At the DFT-r2SCAN level, orthorhombic BaBi2O6 (Fddd) shows an ε∞ of 4.08, an ε_ion of 7.99, a refractive index n of 2.02, a birefringence Δn of 0.117, an electronic zero-frequency reflectivity R(0) of 0.114 and an optical polarizability of 18.9 Å³ per formula unit.
According to DFT-r2SCAN, double perovskite Ba2ZnMoO6 has a Ba root mean square displacement (1D RMSD) at 298 K of 0.079 Å, a Zn root mean square displacement (1D RMSD) at 298 K of 0.082 Å, a Mo root mean square displacement (1D RMSD) at 298 K of 0.059 Å and an O root mean square displacement (1D RMSD) at 298 K of 0.086 Å.
According to DFT-r2SCAN, γ-lithium beryllium silicate (remark: without LO-TO splitting) has a top zone-centre optical mode of 1005 cm^-1.
According to r²SCAN + spin-orbit coupling, holes in Na2(NH3)2B12H12 (P-3m1) (remark: The holes are so heavy that they may hop rather than move in bands, which the calculation assumes) has a Seebeck coefficient at 600 K and a carrier concentration of 1e+18 cm⁻³ of 850 uV/K, a Seebeck coefficient at 600 K and a carrier concentration of 1e+19 cm⁻³ of 651 uV/K, a Seebeck coefficient at 600 K and a carrier concentration of 1e+20 cm⁻³ of 453 uV/K and a Seebeck coefficient at 600 K and a carrier concentration of 1e+21 cm⁻³ of 253 uV/K.
According to r²SCAN + spin-orbit coupling, hole-type charge carriers in tetragonal LiY(BH4)4 (lithium yttrium borohydride) (P-42m) has a Seebeck coefficient at 900 K and a carrier concentration of 1e+18 cm⁻³ of 797 uV/K, a Seebeck coefficient at 900 K and a carrier concentration of 1e+19 cm⁻³ of 599 uV/K, a Seebeck coefficient at 900 K and a carrier concentration of 1e+20 cm⁻³ of 401 uV/K and a Seebeck coefficient at 900 K and a carrier concentration of 1e+21 cm⁻³ of 206 uV/K.
At the r²SCAN+U level, monoclinic CaV(PO4)2 (C2/m) shows a minimum P–O interatomic distance of 1.50 Å, a minimum V–O interatomic distance of 1.83 Å and a minimum Ca–O interatomic distance of 2.37 Å.
According to r²SCAN+rVV10, orthorhombic AgF2 (silver(II) fluoride) (Pbcn) (remark: without LO-TO splitting) has a top zone-centre optical mode of 450 cm^-1.
According to DFT-r2SCAN, rhombohedral BiMgO3 (R3) (remark: signs depend on the cell's orientation) has a r33 of -4.85 pm/V, a r51 of 3.90 pm/V, a r41 of -3.83 pm/V, a r11 of -3.39 pm/V, a r13 of 2.22 pm/V and a r22 of -1.25 pm/V.